DFT results

Compound, Space group, Case, Functional, Remark, Result
reaction AlH2(Me-amd)* → AlH(Me-amd)* + H* on Ir(111), -, "Me-amd: N,N'-dimethylacetamidinate", r2SCAN+rVV10//rev-vdW-DF2, this method puts whole depositions too far uphill; a bond is so stretched that an adsorbate may be little more than its pieces, reaction energy (each species adsorbed separately) 0.01 eV
"amorphous mixed oxide of indium, gallium and zinc in the atomic proportions 1:4:1", -, "In atom (neighbours O at 2.15, 2.17, 2.18, 2.19 and 2.20 Å; nearest metal Ga at 3.06 Å; 4.1 Å from the defect) at an O vacancy (charge +1; the missing O was bonded to 1 In and 2 Ga; nearest metals In at 1.6 Å, Ga at 2.6 Å, Ga at 3.1 Å, Zn at 3.3 Å and Ga at 3.4 Å)", r²SCAN, not checked against measurements; a learned potential made the glass; this method's Ga and In couplings were 30 to 70% too small in two measured radicals; the isotropic part lacks core polarization; this form is never the stable one in HSE06, isotropic ¹¹⁵In hyperfine coupling 136 MHz; principal ¹¹⁵In hyperfine value (smallest in size) 136 MHz; principal ¹¹⁵In hyperfine value (middle in size) 136 MHz; principal ¹¹⁵In hyperfine value (largest in size) 137 MHz
a-SiO2 functionalized with OH at 4.1 groups/nm², -, surface O atom (bonded to H and Si; donating an H bond to O; level with the surface's top heavy atom; one of 2 alike), PBEsol ΔSCF on r2SCAN+rVV10 geometries, "its lab check passed, but had no case like this; one small patch, and a learned potential made the glass; the surface is metastable, as it has a lower form", "core-level O 1s binding energy (from the vacuum level, calibrated to one measured line) 537.79 eV; core-level O 1s binding-energy shift (relative to the substrate's own line) -0.37 eV"
bare Ru(0001), -, "MoCl5 adsorbed on a full inhibitor layer of acetic acid (bound by AcOH → C2H3O2* + ½ H2; 7.6 per nm²), 1.57 nm² cell, gas at 10 Pa", transition-state theory on rev-vdW-DF2//r2SCAN+rVV10, "not checked against measurements; each molecule is taken to wait as the bound ion; the adsorbed precursor is ionized, so this holds only at about one per cell; with estimated vibrations", "log10 of the equilibrium fractional coverage by the intact molecule, ignoring reactions (400 °C) -3.7"
(CH3)2NNH2 adsorbed on N-terminated ε-TaN(10-11), -, -, optB88-vdW//rev-vdW-DF2, the same calculation in rev-vdW-DF2 missed its lab check on binding energies, harmonic free energy of adsorption at 10 Pa (200 °C) -0.74 eV; harmonic free energy of adsorption at 10 Pa (300 °C) -0.47 eV; harmonic free energy of adsorption at 10 Pa (400 °C) -0.19 eV
the reaction SiF3N(CH3)2* → SiF2N(CH3)2* + F* on Ni/Si-terminated NiSi(111), -, -, harmonic transition-state theory on rev-vdW-DF2, this method missed its lab check on barriers; the saddle is mainly another motion than the bond's breaking, "log10 of the forward rate constant in s⁻¹ (200 °C) 6.8; log10 of the forward rate constant in s⁻¹ (300 °C) 7.7; log10 of the forward rate constant in s⁻¹ (400 °C) 8.3; log10 of the backward rate constant in s⁻¹ (300 °C, per site at unit coverages) -3.3; log10 of the reaction probability per collision from the gas (300 °C) -5.1"
NbO, "Pm-3m, cubic", DFT-r2SCAN optimised crystal structure, GGA-PBEsol, -, ballistic conductance per area (across the (001) plane) 0.745 ×10¹⁵ S/m²; ballistic conductance per area (across the (110) plane) 0.724 ×10¹⁵ S/m²; ballistic conductance per area (across the (111) plane) 0.709 ×10¹⁵ S/m²
reaction 2 Ni(iPr-dad)2(g) + SiCl4(g) → Ni2Si(s) + 4 CH3CN(g) + 10 C2H4(g) + 4 HCN(g) + 2 H2(g) + 4 HCl(g), -, "iPr-dad: 1,4-diisopropyl-1,4-diazabutadiene", optB88-vdW//rev-vdW-DF2, "this method missed its lab check, putting depositions too far uphill", electronic reaction energy 19.59 eV; reaction free energy with each gas at 1 bar (200 °C) 0.93 eV; reaction free energy with each gas at 1 bar (300 °C) -2.47 eV; reaction free energy with each gas at 1 bar (400 °C) -5.85 eV
"Si(110), with one H on each top Si atom", -, "etch step (*Si)(*SiH)SiCl2 + HCl(g) → (*SiH)SiCl3 + *SiH (HCl breaking the Si-Si back bond; once the site has reacted with 1 HCl), 1.25 nm² cell", HSE06-D3(BJ)//r2SCAN+rVV10 with a CCSD(T) cluster correction, not checked against measurements, adsorption energy before reaction (negative if bound) -0.22 eV; reaction energy (from the separated reactants to the product) -1.94 eV
non-crystalline InGaZnO4, -, "O atom (bonded to 2 In and 2 Zn; 2.97 Å from the defect) at an O vacancy holding one H (charge -1; as H on metal; the missing O was bonded to 1 In, 1 Ga and 1 Zn; nearest metals In at 1.8 Å, Zn at 1.9 Å, Ga at 2.1 Å, In at 2.7 Å and In at 3.5 Å)", r²SCAN, "such values missed their lab check; a learned potential made the glass; it may ionize in a larger cell; metals trap two of the electrons, and in HSE06 such forms are almost never as stable as charge +1", quadrupole coupling C_Q of ¹⁷O -2.88 MHz; field-gradient asymmetry η 0.48
"AlN(10-10), with one NH2 on each top Al and one H on each top N", -, "reaction N-AlMeCl* + NH2 → N-AlCl(CH2)* + NH3 (hydrogen abstraction by a radical; following N-H* + AlMe2Cl → N-AlMeCl* + CH4; the grafted Al is bonded to one N and one NH2 of the surface), 0.93 nm² cell", transition-state theory on rev-vdW-DF2//r2SCAN+rVV10, not checked against measurements, "log10 of the rate of crossing the barrier in s⁻¹ (from the gas at 1 Torr, per free site, 300 °C) 4.7; log10 of the rate of crossing the barrier in s⁻¹ (from the gas at 1 Torr, per free site, 400 °C) 4.5"
gaseous GaMe2(nPr), -, name: dimethyl(propyl)gallium, B2GP-PLYP-D3(BJ)//ωB97X-D3(BJ), not checked against measurements; the ion is at best metastable, adiabatic electron affinity -0.13 eV; anion vertical detachment energy 0.64 eV
gaseous FeCp(NH2), -, name: amido(cyclopentadienyl)iron, binary-encounter-Bethe (BEB) theory on Hartree-Fock orbitals with an ωB97M-V threshold, not checked against measurements; its ionization threshold is unsure; Hartree-Fock's electronic state may differ from DFT's, peak total electron-impact ionization cross section 16.4 Å²; electron energy at the peak of the ionization cross section 78 eV
antiparallel bilayer of HfS2 on ZrS2 midway between AbC AcB and AbC BaC stacking, -, "bottom-up stacking notation, uppercase anions, strained into a commensurate 1×1 cell", rev-vdW-DF2, not checked against measurements; sensitive to the choice of valence shells, energy relative to AbC AcB stacking 12.97 meV per unit cell; interlayer spacing between the facing atomic planes 3.087 Å
dissociative electron attachment to gas-phase CN yielding C⁻ and N, -, parent molecule: cyano radical, ωB97M-V//ωB97X-D3(BJ), not checked against measurements, thermochemical threshold energy at 0 K 6.14 eV
gaseous NiCl2(C2H4), -, name: dichloro(ethylene)nickel, ωB97M-V without VV10//ωB97X-D3(BJ), not checked against measurements, mean static electronic polarizability 12.0 Å³